Computed values

Be4ZrTi [Immm], +1% biaxial strain in the (001) plane
functional: hybrid DFT (HSE06)
remark: without LO-TO splitting
highest phonon wavenumber at q = 0 (without LO–TO splitting): 627 1/cm

CdPt2In [Pmm2]
functional: HISS
remark: without LO-TO splitting
highest phonon wavenumber at q = 0 (without LO–TO splitting): 176 1/cm

LiIn2SbTe2 [I-4m2, No. 119]
functional: rev-vdW-DF2
remark: without LO-TO splitting
highest phonon wavenumber at q = 0 (without LO–TO splitting): 337 1/cm

BaSnN2 [I-42d, No. 122]
functional: DFT (PBEsol)
remark: without LO-TO splitting
highest phonon wavenumber at q = 0 (without LO–TO splitting): 659 1/cm